DFT results

| formula | symmetry | system | theory | remark | electron effective mass m* [m0] | measured |
|---|---|---|---|---|---|---|
| orthorhombic MnN2Si | #33 | under biaxial strain of +0.5% in the (010) plane | PBEsol | - | 3.37 | - |
| tetragonal BaSrHf2O6 (barium strontium hafnium oxide) | #123 | +2% strain along [110], no Poisson relaxation | PBE | doubtful: the cells may differ in a second way, such as a distortion that only some of them made, so their differences needn't come from the stated change | 0.51 | - |
| tetragonal GeKLaO4 | #129 | - | PBEsol | - | 0.38 | - |
| Cd2ZnS3 | I-4m2 | +3% uniaxial strain along [100], other dimensions held | r2SCAN | - | 0.16 | - |
| MgTiO3 | P4mm | - | LDA+U | - | 0.53 | - |
| rhombohedral C2CaO6Pb | #148 | - | LDA+U | - | 1.14 | - |
| ilmenite-type MgSnO3 | R-3 | - | LDA | - | 0.30 | - |
| Ga2Al2SnO8 | C2/m | +1% biaxial strain in the (001) plane | PBEsol | - | 0.31 | - |
| rhombohedral Y2In3N5 (yttrium indium nitride) | #166 | - | PBEsol | - | 0.15 | - |
| monoclinic O7P2Pb2 | #14 | under biaxial strain of +4.5% in the (001) plane | PBEsol | doubtful | 1.02 | - |
| trigonal Mo3S3Se5W | #156 | under biaxial strain of +1.5% in the (0001) plane | GFN1-xTB (tight binding) | - | 0.87 | - |
| Sr4ZrSn3O12 | Pmmm | at 2 GPa | PBEsol | - | 0.29 | - |
| Bi2STe2 | - | isolated sheet, uniaxial ε = +1.2% along the shortest lattice translation | PW91 | - | 0.10 | - |
| AuGaC2O6 | R-3 | - | LDA | - | 0.79 | - |
| HfSn3O8 | P-4m2 | - | PBEsol | - | 0.21 | - |
| YGaO3 | C2/m | - | r2SCAN | - | 0.41 | - |
| β-N4Si3 | - | - | GFN1-xTB (tight binding) | - | 1.26 | N4Si3 (amorphous): electron mass 0.5 m_e (film, approximate value) |
| orthorhombic Pb2TiZrO6 (lead titanium zirconium oxide) | #38 | - | revPBE | doubtful | 0.97 | - |
| trigonal Mg3S2Te | #156 | - | r2SCAN | - | 0.26 | - |
| monoclinic GeS6SiSn | #9 | under biaxial strain of -3% in the (001) plane | PBE | - | 0.53 | - |
| monoclinic BaSrTi2O6 (barium strontium titanium oxide) | #6 | at 1.5 GPa | PBEsol | - | 0.63 | - |
| alpha-BeCl2 | - | - | LDA | - | 0.59 | - |
| monoclinic Ga5AlP6 (gallium aluminum phosphide) | #8 | +0.75% shear deformation between [001] and [010] | PBE | doubtful | 0.16 | - |
| triclinic In2Ga5As7 (indium gallium arsenide) | #1 | - | r2SCAN | - | 0.03 | - |